First-principles data

Calculations on the reaction O-H* + SiMe2(C2H4CF3)(NMe2) → O-SiMe2(C2H4CF3)* + HNMe2 (SiMe2(C2H4CF3)(NMe2) = (dimethylamino)dimethyl(3,3,3-trifluoropropyl)silane) on amorphous SiO2 with 4.1 OH per nm² (1.45 nm² cell, gas at 10 Pa) with transition-state theory on rev-vdW-DF2//r²SCAN+rVV10 (remark: not checked against measurements; one patch of a glass that a learned potential made; the slab has a lower form) yield a kB T² d ln k_des/dT for the gaseous product at 250 °C of 0.32 eV and a 250 °C desorption rate constant of the gaseous product, as log10(k/s⁻¹) of 12.7.

With transition-state theory on r²SCAN+rVV10, we obtain for the reaction O-H* + Ru(acac)3 → O-Ru(acac)2* + Hacac (Ru(acac)3 = tris(acetylacetonato)ruthenium) on β-Si3N4(0001) with 6.0 × 10¹⁴ cm⁻² OH and 6.0 × 10¹⁴ cm⁻² NH (1.50 nm² surface unit cell, gas-phase pressure of 10 Pa) (remark: not checked against measurements; a lower, reacted state exists; the slab has a lower form) a kB T² d ln k_des/dT for the gaseous product at 250 °C of 1.33 eV, a log10 of the pre-exponential factor for product desorption in s⁻¹ at 250 °C of 19.2 and a 250 °C desorption rate constant of the gaseous product, as log10(k/s⁻¹) of 6.3.